Q: What does PBE give for HfGeZrTiO₈ [P2]?
A: The mixing energy relative to Hf₂ZrTiO₈ and Ge₂ZrTiO₈ in the C222 structure is 7.452 meV atom⁻¹.